Calculated properties

| Compound | Symmetry | Theory | Result |
|---|---|---|---|
| TaAu2 | No. 191 | MACE-MPA-0 (machine-learned potential) | elastic constant C44 28.63 GPa; Poisson's ratio (Hill average) 0.384; longitudinal speed of sound in a polycrystal 4.024 km/s; transverse speed of sound in a polycrystal 1.748 km/s; elastic Debye temperature 227.4 K |
| BaPd3Ge | I4mm | PET-MAD-S 1.6 (machine-learned potential) | elastic constant C44 29.26 GPa; Poisson's ratio (Hill average) 0.379; longitudinal speed of sound in a polycrystal 3.766 km/s; transverse speed of sound in a polycrystal 1.660 km/s; elastic Debye temperature 203.4 K |
| Ru2CuNiAl4 | P4mm | PET-OMat-S (machine-learned potential) | elastic constant C44 98.34 GPa; Poisson's ratio (Hill average) 0.279; longitudinal speed of sound in a polycrystal 6.289 km/s; transverse speed of sound in a polycrystal 3.482 km/s; elastic Debye temperature 489.2 K |
| Sr2Zn4GeSi3 | No. 115 | PET-MAD-S 1.6 (machine-learned potential) | elastic constant C44 35.57 GPa; Poisson's ratio (Hill average) 0.272; longitudinal speed of sound in a polycrystal 4.654 km/s; transverse speed of sound in a polycrystal 2.604 km/s; elastic Debye temperature 321.6 K |
| 2H-InAgO2 | P63/mmc | PET-MAD-S 1.6 (machine-learned potential) | elastic constant C44 6.83 GPa; Poisson's ratio (Hill average) 0.393 |
| Hg5CdS3Se3 | No. 156 | PET-OMat-S (machine-learned potential) | elastic constant C44 13.16 GPa; Poisson's ratio (Hill average) 0.348; longitudinal speed of sound in a polycrystal 3.053 km/s; transverse speed of sound in a polycrystal 1.473 km/s; elastic Debye temperature 160.9 K |
| Rh4Zn3As | I4/mmm | PET-MAD-S 1.6 (machine-learned potential) | elastic constant C44 81.12 GPa; Poisson's ratio (Hill average) 0.302; longitudinal speed of sound in a polycrystal 5.125 km/s; transverse speed of sound in a polycrystal 2.727 km/s; elastic Debye temperature 381.3 K |
| CaAg2Ga3 | No. 191 | PET-OMAD-S (machine-learned potential) | elastic constant C44 28.08 GPa; Poisson's ratio (Hill average) 0.292; longitudinal speed of sound in a polycrystal 4.046 km/s; transverse speed of sound in a polycrystal 2.191 km/s; elastic Debye temperature 274.1 K |
| MnPd3 | No. 194 | PET-OMat-S (machine-learned potential) | elastic constant C44 43.91 GPa; Poisson's ratio (Hill average) 0.343; longitudinal speed of sound in a polycrystal 4.583 km/s; transverse speed of sound in a polycrystal 2.238 km/s; elastic Debye temperature 302.5 K |
| YScAu2Ge2 | P3m1 | PET-MAD-S 1.6 (machine-learned potential) | elastic constant C44 54.44 GPa; Poisson's ratio (Hill average) 0.306; longitudinal speed of sound in a polycrystal 4.088 km/s; transverse speed of sound in a polycrystal 2.162 km/s; elastic Debye temperature 266.1 K |
| Sc2RuAu | Fm-3m | r²SCAN | elastic constant C44 54.72 GPa; Poisson's ratio (Hill average) 0.385; longitudinal speed of sound in a polycrystal 4.488 km/s; transverse speed of sound in a polycrystal 1.942 km/s; elastic Debye temperature 250.3 K |
| GaScAl2N4 | No. 119 | MACE-MPA-0 (machine-learned potential) | elastic constant C44 181.3 GPa; Poisson's ratio (Hill average) 0.251; longitudinal speed of sound in a polycrystal 8.928 km/s; transverse speed of sound in a polycrystal 5.147 km/s; elastic Debye temperature 797.9 K |